PET-MAD-S 1.6 (machine-learned potential) gives Sn2H2Cl4 (space group P21/c, no. 14) (remark: doubtful: it includes the strain energy of another functional's geometry) an E_f of -0.62 eV atom⁻¹.